DFT results

RPBE predicts that Si dangling bond (Ge, O, Si back bonds) near the interface in HfO2/SiO2/Si0.75Ge0.25(001) strained to match Si (0.6 Å into the Si0.75Ge0.25 from interface 1, the upper (001) face of Si0.75Ge0.25 against SiO2, total charge 0, reaction: Si-H + H2O → Si-OH + H2) (remark: one path at one site in one model; not checked against measurements) has a reactant-state energy measured from the neutral passivated site and a gas-phase H2O molecule at infinite separation of -0.98 eV and a transition-state energy E_TS referenced to the isolated neutral passivated dangling bond and H2O(g) of 2.25 eV.
r²SCAN gives a near-interface Si dangling bond backed by three Si, Al2O3 on Si(001) (0.9 Å into the Si from interface 1, the upper (001) face of Si against Al2O3, total charge 0, reaction: Si-H + H2O → Si-OH + H2) (remark: one path at one site in one model; not checked against measurements) a reactant-state energy measured from the neutral passivated site and a gas-phase H2O molecule at infinite separation of 0.09 eV and a final-state energy relative to the isolated neutral passivated site and gas-phase H2O of -0.22 eV.
RPBE gives a Si dangling bond (backed by three Si, a centre of the Pb family) near the interface of Si2N2O/Si(001) interface (0.8 Å into the Si from interface 1, total charge 0, reaction: Si-H + H2O → Si-OH + H2) (remark: one path at one site in one model; the bonds that change differ from those named; not checked against measurements) a reactant-state energy measured from the neutral passivated site and a gas-phase H2O molecule at infinite separation of 0.79 eV, a transition-state energy E_TS referenced to the isolated neutral passivated dangling bond and H2O(g) of 2.72 eV and a final-state energy relative to the isolated neutral passivated site and gas-phase H2O of 0.58 eV.
r2SCAN+rVV10 gives the dangling bond of a carbon antisite (top-layer silicon site, bonded to three carbon atoms) near the polar-face 4H-SiC–SiO2 interface of model 4 (0.9 Å into the 4H-SiC from interface 1, the Si face, (0001), of 4H-SiC against SiO2, total charge 0, reaction: C-H + H2O → C-OH + H2) (remark: one path at one site in one model; not checked against measurements) a reactant-state energy measured from the neutral passivated site and a gas-phase H2O molecule at infinite separation of -0.22 eV and a transition-state energy E_TS referenced to the isolated neutral passivated dangling bond and H2O(g) of 4.42 eV.
HISS gives a Si dangling bond (backed by three Si, a model of the Pb1 centre) near the interface of Si4O5N2/Si(001) interface (1.0 Å into the Si from interface 2, total charge 0, reaction: among the atoms of Si-F + H2O, a step that breaks Si-F and Si-O and forms Si-O and Si-F) (remark: one path at one site in one model; not checked against measurements) a reactant-state energy measured from the neutral passivated site and a gas-phase H2O molecule at infinite separation of -0.20 eV and a final-state energy relative to the isolated neutral passivated site and gas-phase H2O of 0.76 eV.
r2SCAN+rVV10 predicts that a Si dangling bond (backed by three Si) near the interface of SiO2 on Si0.75Ge0.25(001) strained to Si (0.8 Å into the Si0.75Ge0.25 from interface 2, total charge 0, reaction: Si-H + H2O → Si-OH + H2) (remark: one path at one site in one model; not checked against measurements) has a reactant-state energy measured from the neutral passivated site and a gas-phase H2O molecule at infinite separation of 0.03 eV, a transition-state energy E_TS referenced to the isolated neutral passivated dangling bond and H2O(g) of 1.25 eV and a final-state energy relative to the isolated neutral passivated site and gas-phase H2O of -0.16 eV.
HISS predicts that an O₂Si-back-bonded Si dangling bond near the SiO2/Si(001) interface of model 2 (0.9 Å into the amorphous SiO2 from interface 1, total charge 0, reaction: Si-H + H2O → Si-OH + H2) (remark: one path at one site in one model; not checked against measurements) has a reactant-state energy measured from the neutral passivated site and a gas-phase H2O molecule at infinite separation of -0.13 eV and a transition-state energy E_TS referenced to the isolated neutral passivated dangling bond and H2O(g) of 1.56 eV.
RPBE predicts that an As dangling bond (backed by one Al, one Ga and one In) near the interface of Al2O3 on As-terminated In0.5Ga0.5As(001) (1.0 Å into the In0.5Ga0.5As from interface 2, the lower As-terminated (001) face of In0.5Ga0.5As against Al2O3, total charge 0, reaction: As-H + H2O → As-OH + H2) (remark: one path at one site in one model; an end point may not be fully relaxed; the path dips below its start; not checked against measurements) has a reactant-state energy measured from the neutral passivated site and a gas-phase H2O molecule at infinite separation of 0.68 eV.
r2SCAN+rVV10 predicts that a Si dangling bond (backed by two Si and one O) near the interface of HfO2/SiO2 on Si(001) (0.6 Å into the Si from interface 1, the upper (001) face of Si against SiO2, total charge 0, reaction: Si-F + H2O → Si-OH + HF) (remark: one path at one site in one model; not checked against measurements) has a reactant-state energy measured from the neutral passivated site and a gas-phase H2O molecule at infinite separation of 0.78 eV, a transition-state energy E_TS referenced to the isolated neutral passivated dangling bond and H2O(g) of 1.98 eV and a final-state energy relative to the isolated neutral passivated site and gas-phase H2O of -0.74 eV.